Computed values

r2SCAN+rVV10 with HSE06 band edges run on P63/mmc Re(10-10) on C2/c LiTa3O8(010) (remark: this method failed a lab check: a barrier's change between two metals on one substrate) finished: electron barrier = 0.527 eV, hole barrier = 4.38 eV